Compound & Space group & Case & experiment & Functional & Average DOS within approximately ±0.2 eV of the Fermi level [states/eV per atom] & DOS spin polarization near E$_F$ [%] & Largest atomic spin magnetic moment [Bohr magnetons] \\
\hline
triiron tetraselenide & C2/m, No. 12 & -1% axial strain in the [100] direction & unstrained Fe3Se4 (monoclinic, pseudo NiAs type, C2/m): ordered moment = 2.89 μB (powder, for Fe, 4.2 K, Fe(1) site, 2(c), neutron diffraction) & LAK & 0.444 & -9.04 & 2.364 \\